formula & space group & case & experiment & theory & remark & theoretical energy gap [eV] \\
\hline
CsK$_{2}$Cu$_{3}$As$_{2}$ & R$\bar{3}$m & at 4 gigapascals & - & B3LYP & - & 2.38 \\
BaTa$_{2}$As$_{2}$O$_{11}$ & R$\bar{3}$m & +1.2% (11$\bar{2}$0) biaxial strain & - & CAM-B3LYP & - & 7.55 \\
KLi$_{2}$SbS$_{4}$ & I$\bar{4}$2m & - & - & v2-sregTM & - & 2.43 \\
PbGe$_{8}$Si$_{3}$ & P3m1 & - & - & SOGGA & - & 0.00 \\
ZrTaNb & I4mm & - & - & r²SCAN-L & - & 0.00 \\
WPt3 & Pmmm & - & - & DFT-r2SCAN & - & 0.00 \\
Sr$_{6}$ZrO$_{8}$ & Fm$\bar{3}$m & +1.5% axial strain in the [111] direction & - & CAM-B3LYP & - & 8.29 \\
Mg3ZrIr4 & P4/mmm & on the lattice of Mg3TaIr4 & - & DFT-PBEsol & - & 0.00 \\
La2Ag5PtAl4 & Cmmm & - & - & rSCAN & - & 0.00 \\
Ru$_{4}$Al$_{3}$In$_{9}$ & P1 & +2.4% (001) biaxial strain & - & rev-vdW-DF2 & - & 0.00 \\
Sr$_{3}$Mg$_{2}$Cu$_{2}$As$_{4}$ & P$\bar{3}$m1 & - & - & HISS & - & 1.30 \\
WNbC$_{2}$ & Pmm2 & same cell size and shape as WMoC$_{2}$ & - & HISS & - & 0.00 \\
B2 MnPd & Pm$\bar{3}$m & -2% (110) biaxial strain & unstrained MnPd (P4/mmm): band gap = 0 eV (metallic, no gap) & HISS & not the ground state & 0.00 \\
MgBeGe$_{2}$As$_{4}$ & I$\bar{4}$ & - & - & SCAN0 & - & 1.99 \\
In3Al2P2Sb3 & R3m & +3% biaxial strain in the (0001) plane & - & GAM & - & 0.00 \\
Y$_{4}$AsP$_{2}$Se & P2/m & -0.75% (001) biaxial strain & - & BEEF-vdW & - & 0.00 \\
MgCd2Se3 & Cc & - & - & r²SCAN+D4 & - & 1.74 \\
InGa$_{4}$PAs$_{4}$ & R3m & at 2 gigapascals & - & DD-r²SCANH & - & 1.11 \\
BaPdO$_{3}$ & P6$_{3}$mc & +1.2% axial strain in the [11$\bar{2}$0] direction & - & B3PW91 & - & 3.58 \\
orthorhombic perovskite CaZrO$_{3}$ & - & - & - & r²SCAN-L & - & 4.20 \\
Al$_{4}$N$_{2}$PSb & Pm & +0.5% axial strain in the [001] direction & - & DFT-HSE06 & - & 0.00 \\
In2H2O2SeS & Pm & - & - & DFT-HSE06 & - & 1.96 \\
HfNb$_{2}$O$_{7}$ & Pa$\bar{3}$ & at 4 gigapascals & - & TPSSh & - & 5.01 \\
BaScAgSe3 & Cmcm & - & - & DFT-HSE06 & - & 1.74 \\
Ca$_{2}$MgSe$_{3}$ & Immm & - & - & EV93 & - & 2.70 \\
MgCdZn$_{3}$S$_{5}$ & R3m & - & - & DD-RSH-CAM & - & 3.52 \\
CsKH2I4 & I422 & - & - & r²SCAN+D4 & - & 4.19 \\
In3Al3Sb2As4 & P3m1 & - & - & GLLB-SC & - & 0.60 \\
Mg$_{2}$HfTiO$_{6}$ & R3 & +0.75% axial strain in the [0001] direction & - & DFT-HSE06 & - & 5.36 \\
InBiO$_{4}$ & Cmmm & +0.75% (001) biaxial strain & - & DFT-HSE06 & - & 0.93 \\
Hg$_{3}$ZnS$_{2}$Te$_{2}$ & Pmm2 & +2.4% (001) biaxial strain & - & PBEsol+D3 & - & 0.00 \\
hexagonal BaBr$_{2}$ & P$\bar{6}$2m & -1.5% axial strain in the [1$\bar{1}$00] direction & - & GW (G0W0@r²SCAN) & - & 6.10 \\